With HSE06+D3, we obtain for HfSe3 in P21/m a smallest first-neighbour distance of selenium of 2.343 Å and a maximum distance from Se to its first-shell neighbors of 2.856 Å.